r2SCAN+rVV10 run on α-Al(110)/tetragonal CdAs2(100), fit 3 finished: shortest distance across = 2.45 Å, interface dipole = 0.0265 eV
r2SCAN+rVV10 run on L12 Ni3Si(110)/rock-salt MgO(100) finished: shortest distance across = 1.95 Å, interface dipole = 1.29 eV
r2SCAN+rVV10 run on hexagonal Co(0001)/cubic AlP(111)B, fit 2 finished: shortest distance across = 2.19 Å, interface dipole = -0.906 eV
r2SCAN+rVV10 run on fcc Au(100)/cubic PtP2(100) finished: shortest distance across = 2.33 Å, interface dipole = -0.308 eV